With r2SCAN+U+rVV10, we obtain for triclinic VSe2F5 [No. 2] an electron effective mass m* of 0.65 m_0.
Calculations on cubic Ra2LuPuO6 [No. 225] with DFT-HSE06 yield a computed minimum vertical gap between the valence and conduction bands of 3.02 eV.
With DFT-r2SCAN, we obtain for trigonal Sr2RuZn6 [No. 164] a Sr 4d contribution to N(EF) in states per eV per Sr atom of 0.67, a Ru 4d contribution to N(EF) in states per eV per Ru atom of 0.90 and a Zn 3d contribution to N(EF) in states per eV per Zn atom of 0.009.
With DFT-r2SCAN, we obtain for cubic CrNiRuGa [No. 216] a mean Cr Bader volume of 9.9 Å^3, a mean Ni Bader volume of 12.2 Å^3, a mean Ru Bader volume of 17.0 Å^3 and a mean Ga Bader volume of 11.6 Å^3.
With DFT-r2SCAN, we obtain for monoclinic Y4Fe4In [No. 12] an EFG tensor eigenvalue Vzz for In of 12.9 ×10²¹ V/m², an electric field gradient asymmetry η at the indium nucleus of 0.11, a magnitude of CQ(In) of 241 MHz and a position of the highest-frequency peak in the indium NQR spectrum of 40.1 MHz.
Calculations on Ti2MoAl [Fm-3m] with DFT-r2SCAN yield an elastic constant C11 of 222 GPa, an elastic constant C12 of 126 GPa and an elastic constant C44 of 56.3 GPa.
Calculations on P3-type NaVS2 with DFT-r2SCAN yield a net magnetic moment μ of 0.00 Bohr magnetons per atom.
With DFT-r2SCAN, we obtain for Sc5Zn4Ga [P4/mmm] a first-neighbor distance r(Sc–Zn) of 2.87 Å and a first-neighbor distance r(Sc–Ga) of 2.90 Å.
Calculations on orthorhombic YbIn2S4 [No. 66] with DFT-r2SCAN yield a mean Yb Bader volume of 17.2 Å^3, a mean In Bader volume of 17.4 Å^3 and a mean S Bader volume of 28.4 Å^3.
Calculations on hexagonal Mo15Se19 [No. 176] with DFT-r2SCAN yield a heat of formation of -0.58 eV atom⁻¹.
Calculations on Zr6AuBi [Pm-3] with DFT-r2SCAN yield a shear modulus μ of 60.2 GPa, a tensile modulus of 153 GPa, a Poisson ratio (ν) of 0.27, a mass per unit volume of 9.03 g/cm3, a bulk modulus B of 112 GPa and a universal elastic anisotropy index of 0.17.
With DFT-r2SCAN, we obtain for La2Pt4Ga3Ge [P-4m2] a heat of formation of -1.07 eV atom⁻¹.